{"compound": "single Ru adatom on a single pseudomorphic layer of Pd on Cu(111)", "method": "RPBE", "remark": "not checked against measurements; the adatom is metastable, as it's lower once it enters or rearranges the surface; it may sink or react before it hops; the adatom is partly embedded, or the surface buckles under it; the added element's arrangement is assumed", "minimum activation energy for surface diffusion by hopping [eV]": 0.228, "adatom–substrate atom exchange barrier [eV]": 0.627}